Computed values

crystal, symmetry, case, functional, remark, result
Al₂CoGeNi₂, No. 99, "ε_[110] = -2.4%, uniaxial", PBE, -, mean transverse strain 0.860 %
WSeTe, P63mc, -1.5% biaxial strain in the (0001) plane, rev-vdW-DF2, -, calculated band gap 0.68 eV
ordered Sn₀.₅Si₀.₅O₂, No. 47, external pressure of 20 GPa, PBEsol, -, calculated smallest direct gap 2.652 eV
Li₂Mn₃O₈Ta, No. 12, -, PET-OMat-S (machine-learned potential), -, volume 11.4 Å³/atom
ordered Hf₀.₅Zr₀.₂₅Ti₀.₂₅N, No. 160, "ε_[11-20] = +0.5%, uniaxial", PBEsol, -, "density of states within about 0.2 eV of the Fermi level 0.315 states/eV per atom; energy relative to the unstrained cell 0.311 meV/atom; uniaxial stress, positive in tension 1.908 GPa"
Br₆Cs₅Rb, No. 10, -2.4% axial strain along [100] at fixed cross-section, PW91, -, mean electron mass 0.33 m_e
Cu₂FN, No. 115, (001) plane strained biaxially by -0.8%, PET-MAD-S 1.6 (machine-learned potential), -, "energy relative to the unstrained cell 0.638 meV/atom; mean in-plane stress, positive in tension -1.147 GPa"
AlAsGaN, No. 156, "ε_[1-100] = +3%, uniaxial", PBEsol, -, volume 16.6 Å³/atom
CsTaS3, P63mc, -1% biaxial strain in the (0001) plane, r2SCAN, -, lattice constant a 7.343 Å; lattice constant c 6.047 Å; density 4.823 g/cm³; mean distance to the nearest neighbour 2.585 Å; shortest distance from Cs to its first shell of neighbours 3.675 Å; longest distance from Cs to its first shell of neighbours 3.786 Å
Ba₂HfO₆Pb, No. 123, +2.4% axial strain along [001] at fixed cross-section, PBEsol, -, calculated band gap 0.00 eV
ordered Sn₀.₅Ge₀.₅, No. 216, external pressure of 6 GPa, HSE06+D3(BJ), -, calculated smallest direct gap 0.790 eV
LiPdPt₃, No. 8, -, LDA, doubtful, density of states within about 0.4 eV of the Fermi level 1.044 states/eV per atom